Q: What does RPBE//rev-vdW-DF2 give for the reaction cyclo[CCHCH2CHCHCHCHCH]* → cyclo[CCCH2CHCHCHCHCH]* + H* on Rh(100)?
A: The intrinsic activation energy of the surface step, from the adsorbed reactant is 0.57 eV.

Q: What does PBEsol ΔSCF on r²SCAN+rVV10 geometries give for an S atom (bonded to 4 F, and to 2 Si of the surface) of intact adsorbed SF4 on bare NiSi(010), in the setting Pnma, whose b is the shortest axis (coverage 0.89 per nm²) (remark: not checked against measurements; the thin slab distorts; the surface is metastable, as it has a lower form; at best metastable, as a reacted form is lower)?
A: The EB(S 2p3/2) + Φ(adsorbate-free surface) − EB(S 2p3/2 of S bonded to 4 F in gas-phase SF4) is -5.58 eV.

Q: What does PBEsol on r²SCAN geometries give for a Bi-on-Si substitution in CoSi2 (Fm-3m) (chemical-potential range limited by precipitation of the pure elements or by vacancies forming spontaneously, without other compounds as competing phases) (remark: not checked against measurements)?
A: The dissolution energy of Bi from bulk Bi (Co-rich) is 2.45 eV and the dissolution energy of Bi from bulk Bi (Si-rich) is 3.32 eV.

Task: estimate the r2SCAN meta-GGA result for a Ga-on-As antisite adjacent to a Te-on-As substitution in zinc blende GaAs (most stable geometry for each charge state) (remark: the spin is unsure).
Answer: (+1/0) donor level above the valence band 0.01 eV, linear pressure coefficient of ε(+1/0) − E_VBM -11 meV/GPa and pressure coefficient of EC − ε(+1/0) 122 meV/GPa

Task: estimate the ωB97M-V/SMD//B3LYP-D4 result for the first intermediate in the aqueous cleavage of the Ti-O bond of Ti(OSiH3)2(OH)-OSiH3 (a cluster model of a silicate of Ti) by HF2⁻ (3 further explicit waters, etchant at 1 mol/L, a path on which the metal first binds the new group; at this point: with the bond whole and a new group other than water on the metal).
Answer: Ti-O Wiberg bond order (bond to the leaving group) 0.87, IAO net charge q(Ti) of the central atom 1.50 e, leaving-oxygen IAO charge -0.89 e and WBI of the newly formed Ti–F bond 0.65

Task: estimate the r2SCAN meta-GGA result for an In atom (bonded to 4 O; 3.99 Å from the defect) at an O vacancy (charge +2; the missing O was bonded to 3 In and 1 Ga; nearest metals In at 2.3 Å, Ga at 2.4 Å, In at 2.5 Å, In at 3.2 Å and Ga at 3.5 Å) in amorphous In-Ga oxide (In:Ga = 2:1) (remark: such values missed their lab check, which had only other elements; a learned potential made the glass).
Answer: indium-115 quadrupolar coupling C_Q -208 MHz and electric-field-gradient (EFG) asymmetry η 0.83

Q: What does r²SCAN with a full core hole give for the mean spectrum of 8 random O atoms in amorphous GaZnO_x (Ga/Zn = 5/1) (non-defective cell, melt-quench realization 4, spectrum broadened by 1 eV, photon energies calibrated using the experimental ZnO peak) (remark: such values missed their lab check; a learned potential made the glass)?
A: The X-ray absorption onset E_onset at the O K edge (0.25 Mb criterion) is 532.77 eV, the O K-edge XAS centroid (528–548 eV) is 538.87 eV and the O K-edge NEXAFS peak energy (sole peak) is 534.9 eV.

Q: What does r²SCAN on r²SCAN+rVV10 geometries give for an unsupported 5-cation-layer HfO2 (111) slab cleaved from the cubic Fm-3m phase (F substituted for O at 2 F per O, 2 O replaced per 44 Å² on each face) (remark: not checked against measurements; the film left that phase as it relaxed, and what it became depends on the search)?
A: The surface excess energy per unit area, averaged over the top and bottom surfaces and referenced to the crystal and free HF and H2O at 0 K is -0.752 J/m^2, the formation energy relative to bulk monoclinic P21/c and gas-phase HF and H2O at 0 K is 26.7 meV per cation and the abs. face-to-face vacuum-level offset is 0.00 eV.

Task: estimate the RPBE//rev-vdW-DF2 result for hydrogen atom on ruthenium (0001) at a Me-amd precoverage of 3.1 per nm² (1.59 nm² cell, Me-amd: N,N'-dimethylacetamidinate) (remark: the same calculation in rev-vdW-DF2 missed its lab check on clean surfaces; the clean surface's cell may differ in width).
Answer: change in adsorbate binding energy from the clean surface (positive = weakened, negative = strengthened) 0.09 eV

Q: What does r²SCAN on r²SCAN+rVV10 geometries give for an O atom (bonded to C, and to 3 Ta of the surface) of intact adsorbed acetylacetone (enol) on bare Ta(110) surface (surface coverage 0.81 nm⁻²)?
A: The Q_Bader of O (ground state) is -1.23 e, the net Bader charge of the core-ionized oxygen atom, core-hole charge included is -0.78 e and the extra electrons in the adsorbate's Bader volumes with the core hole relative to the ground state (overestimate of charge transfer) is 0.61.

Q: What does r²SCAN+rVV10 give for the band of the N-C stretch of CH2 bonded to C and N (mixed with the N-C stretch of CH3 bonded to N; the higher in wavenumber of 2 such; 3 modes per cell) at the reacting site after the step N-H* + Hf(NEtMe)4 → N-Hf(NEtMe)3* + HNEtMe on β-Si3N4(0001) with 6.0 NH2 and 6.0 NH per nm² (1.5 nm² cell) (remark: not checked against measurements; the product may have lower forms)?
A: The infrared intensity I⊥ (per cell, field perpendicular to the surface plane) is 11 km/mol.

Task: estimate the RPBE ΔSCF on r²SCAN+rVV10 geometries result for an O atom (bonded to N, and to W of the surface) of intact adsorbed N2O on bare W(110) (coverage 0.88 per nm²) (remark: not checked against measurements; at best metastable, as a reacted form is lower).
Answer: O 1s BE shift (after adding the work function of the surface without adsorbates, reference: O attached to N in N2O vapor) -6.25 eV

Q: What does HSE06//r²SCAN+rVV10 give for the removal of one surface atom as ZrF4(g) on restructured fluorinated (-111)-oriented monoclinic ZrO2 surface with F, after exchanging 3.0 × 10¹⁴ O atoms/cm² for 2 F apiece (simulation cell with a 1.33 nm² cross-section parallel to the surface) (remark: not checked against measurements; a rebuilt layer, which a real surface needn't reach; an upper bound)?
A: The lowest-energy removal cost among the sites examined, any ligands taken off the surface is 1.59 eV.

Task: estimate the r²SCAN on r²SCAN+rVV10 geometries result for the reaction Si-O + HBr → Si-Br + H-O of one molecule with one Si-O bond in amorphous silicon oxyfluoride (SiOF) whose F atomic fraction is 7% (represented by Si36F8O68) (one reaction site chosen for its low-lying saddle point, scissile bond 1.62 Å, target Si with a first shell of 1 F and 3 O, leaving O shared by 2 Si at an angle of 133°) (remark: not checked against measurements; the glass is a bond-switching model).
Answer: pre-reactive complex energy relative to the separated reactants (free molecule and empty glass) -0.07 eV

Task: estimate the HSE06 ΔSCF on r²SCAN geometries result for an In atom (with a share of the trapped electrons; neighbours O at 2.19, 2.24, 2.40 and 2.50 Å; nearest metal Zn at 2.62 Å; 1.8 Å from the defect) at an O vacancy with one H 2.8 Å away (charge -1; as H on metal; the missing O was bonded to 2 In and 1 Zn; the metals nearest to the vacant site are In at 1.8 Å, Zn at 1.9 Å, In at 2.5 Å, Zn at 2.7 Å and In at 3.6 Å) in amorphous InZnO_x (In/Zn = 5/1) (remark: not checked against measurements; a learned potential made the glass; it may ionize in a larger cell; metals trap two of the electrons, and in HSE06 such forms are almost never as stable as charge +1; without the cell's charged background, about 0.2 eV higher per unit of positive charge).
Answer: In 3d BE shift vs. mean In BE of the defect-free film -0.67 eV

Q: What does r2SCAN meta-GGA give for an In atom (neighbours O at 2.10, 2.11, 2.17, 2.18, 2.19 and 2.21 Å; nearest metal Ga at 3.12 Å; 2.53 Å from the defect) at interstitial H (charge +1; as a hydroxyl; nearest metals In at 2.5 Å, Ga at 2.7 Å, In at 2.7 Å, In at 2.8 Å and Ga at 2.9 Å) in amorphous InGaO_x (In/Ga = 1/1) (remark: not checked against measurements; a learned potential made the glass; without the cell's charged background, about 0.2 eV higher per unit of positive charge; with the core hole its sign may differ)?
A: The In 1s BE shift (initial state only) vs. mean In BE of the defect-free film is -0.39 eV and the ΔEB(In 1s, initial state) with respect to the same site in the defect-free cell is 0.41 eV.

Q: What does HSE06 hybrid DFT give for F-decorated O vacancy near the interface of amorphous Al2O3 on amorphous SiO2 (2.6 Å from interface 1 on the amorphous Al2O3 side) (remark: one site in one model)?
A: The net spin magnetic moment in charge state 0 is 1 Bohr magnetons, the nearest-neighbor distance of the F atom, to Al, charge state 0 is 1.821 Å, the q_IAO(F), charge state 0 is -0.52 e and the largest local magnetic moment by Hirshfeld analysis, on Al, charge state 0 is 0.47 Bohr magnetons.

Task: estimate the DFT (PBEsol) result for substitutional P on the Sc site at the Al3Sc(111)/Ti(0001) coincidence interface (area per solute 0.87 nm², surface cell ratio 1:4, relative rotation 0°, residual Ti strain -1.6% / -1.6%) (remark: not checked against measurements; an idealized interface, with no sites tried inside the Ti).
Answer: segregation energy at the most stable site, relative to a substitutional site in bulk Al3Sc (negative = favorable segregation) -2.12 eV

Task: estimate the HSE06 hybrid DFT result for a near-interface H_i at the GaAs(001)/pseudomorphic Al0.25Ga0.75As interface (2.8 Å into the Al0.25Ga0.75As from interface 1, bonded to 1 As + 1 Ga at charge +1, bonded to 1 Al at charge -1) (remark: one site in one model; a metastable level; its depth differs with its charge; this method missed its lab check; includes rebonding).
Answer: vertical transition level relative to the valence band maximum of GaAs, q = +1 → 0 1.44 eV, structural relaxation energy after vertical charging, q = +1 to q = 0 0.23 eV, vertical transition level relative to the valence band maximum of GaAs, q = 0 → +1 0.83 eV, structural relaxation energy after vertical charging, q = 0 to q = +1 0.38 eV and ΔQ = (Σ mi ΔR_i²)^½ between charge states +1 and 0 10.1 amu^½ Å

Q: What does r2SCAN meta-GGA give for a recoiling N atom in BN (hexagonal BN structure, bonded to 3 B, 192-atom cell at 0 K, at r2SCAN+rVV10's lattice, kicked along [1 -0.55 -0.45 -0.43], 45° from pointing at a bonded neighbour, on a line that passes 0.6 Å from the N atom 5.0 Å ahead, one trajectory after a recoil of 24.8 eV) (remark: not checked against measurements)?
A: The stored energy of the relaxed damage is 9.34 eV.

Q: What does rev-vdW-DF2 give for a single K atom adsorbed on free-standing pentagonal PdSe2 monolayer (remark: not checked against measurements)?
A: The binding energy of the free neutral atom to the sheet (positive if bound) is 1.90 eV.

Task: estimate the PBEsol with a finer k-mesh on r²SCAN+rVV10 geometries result for a ferroelectric Pca2_1 Hf0.5Zr0.5O2(001) film sandwiched between Ti-terminated TiN(111) electrodes under short-circuit conditions (single-domain ordered alloy with 8 cation layers, abrupt contacts to rock-salt TiN strained to the film's lattice, zero of polarization at cubic fluorite, polarized away from the top contact, where 1/2 H is added per outermost cation) (remark: not checked against measurements; the film became distorted at an interface; the reference film became distorted at an interface; includes any change in the interface's reconstruction).
Answer: hydrogenation energy of the interface relative to the stoichiometric one, referenced to H2 at 0 K, uncorrected -0.68 eV per H added

Task: estimate the DD-r²SCAN result for a Si-on-Al substitution in corundum (Al2O3) (net spin moment: 0 μB for charge +1, 1 μB for charge 0) (remark: one charge is never the lowest (negative U); from an extrapolated curve; such barriers missed their lab check, and real ones can be far lower).
Answer: classical electron capture barrier at charge +1 from the configuration coordinate diagram 0.26 eV and Marcus barrier for conduction-band electron capture by the +1 charge state 0.21 eV

Q: What does r²SCAN+rVV10 give for monoclinic (P21/c) ZrO2 with Ba on 3.12% of the cation sites and W on 3.12% of the cation sites (stress-free, one quasi-random Zr30BaWO64 cell) (remark: not checked against measurements)?
A: The average high-frequency dielectric constant ε∞ is 4.98.

Task: estimate the rev-vdW-DF2//r²SCAN+rVV10 result for the etch reaction Ni(s) + HCOOH(g) → Ni(HCOO)(g) + 0.5 H2(g) of bulk Ni (Fm-3m) (remark: only r2SCAN+rVV10 has a lab check's verdict).
Answer: ΔE_overall per atom removed 3.37 eV

Q: What does r2SCAN meta-GGA give for an O atom (bonded to 3 Ga; 4.00 Å from the defect) at an O vacancy (charge 0; the missing O was bonded to 1 In and 2 Ga; nearest metals Ga at 1.6 Å, Ga at 2.1 Å, In at 2.2 Å, Ga at 3.0 Å and Ga at 3.3 Å) in amorphous InGaO_x (In/Ga = 1/5) (remark: such values missed their lab check; a learned potential made the glass)?
A: The oxygen-17 quadrupolar coupling C_Q is 6.18 MHz and the electric-field-gradient (EFG) asymmetry η is 0.10.

Task: estimate the r2SCAN meta-GGA result for O-doped Ag Σ5 (210)[001] symmetric tilt grain boundary (fcc) (one impurity atom per 0.75 nm²) (remark: not checked against measurements).
Answer: interstitial free-surface segregation energy relative to bulk Ag, solute left where the cleavage places it (negative when bound) -0.87 eV

Q: What does r2SCAN meta-GGA give for an O atom (bonded to 1 In, 1 Ga and 1 Zn at 1.83 to 2.25 Å) in amorphous oxide with a metal composition of In:Ga:Zn = 2:1:1 (undefected host, quenched structure no. 8) (remark: such values missed their lab check; a learned potential made the glass)?
A: The oxygen-17 quadrupolar coupling C_Q is 5.11 MHz and the electric-field-gradient (EFG) asymmetry η is 0.71.

Task: estimate the r2SCAN meta-GGA result for a Fe-on-O substitution in IrO2 (P4_2/mnm) (chemical-potential range limited by precipitation of the pure elements or by vacancies forming spontaneously, without other compounds as competing phases) (remark: not checked against measurements).
Answer: dissolution energy of Fe from bulk Fe (Ir-rich) 2.82 eV and dissolution energy of Fe from bulk Fe (O-rich) 4.25 eV

Task: estimate the HSE06 hybrid DFT result for vanadium (V, which isn't a vacancy) on Y's site in rhombohedral YOF (R-3m) (remark: this method missed its lab check).
Answer: highest stable charge q 2 e

Task: estimate the r²SCAN+rVV10 result for a surface Si atom (bonded to H, Si and Ge, and to C of the adsorbate; level with the adsorbate-free surface's top heavy atom) beside intact adsorbed CH2 on Si0.5Ge0.5(100)-(2×1), with one H on each dimer atom (coverage 0.82 per nm²) (remark: one random arrangement of the alloy; partly dissociated, with a bond stretched by over 18%; at best metastable, as a reacted form is lower; a bond of the surface opens).
Answer: internuclear distance of the silicon-hydrogen bond 1.50 Å, r(Si-Si) 2.36 Å, internuclear distance of the silicon-germanium bond 2.39 Å and Si–C bond length to the adsorbate 1.89 Å

Q: What does transition-state theory on HSE06-D3(BJ)//r²SCAN+rVV10 with a ωB97M-V cluster correction give for the etch step (*O)3SiF + FNO(g) → (*O)2SiF2 + *ONO (FNO breaking the Si-O back bond) on amorphous SiO2 with 4.1 F per nm² (at the Si that starts bonded to F at 1.56, O at 1.61, O at 1.62 and O at 1.64 Å, whose 1.64 Å bond breaks, 1.45 nm² cell) (remark: r2SCAN+rVV10 missed its lab check on barriers; a lower path may exist; one patch of a glass that a learned potential made; one site of one small amorphous model; the surface is metastable, as it has a lower form)?
A: The decadic logarithm of the barrier-crossing frequency per vacant site in s⁻¹ from the gas at 1 Torr and 25 °C is -7.9, the decadic logarithm of the barrier-crossing frequency per vacant site in s⁻¹ from the gas at 1 Torr and 250 °C is -4.0, the decadic logarithm of the barrier-crossing frequency per vacant site in s⁻¹ from the gas at 1 Torr and 600 °C is -1.7, the base-10 logarithm of the first-order rate constant in s⁻¹ for reaction of the adsorbed reactant at 25 °C is -0.2 and the base-10 logarithm of the first-order rate constant in s⁻¹ for reaction of the adsorbed reactant at 250 °C is 5.1.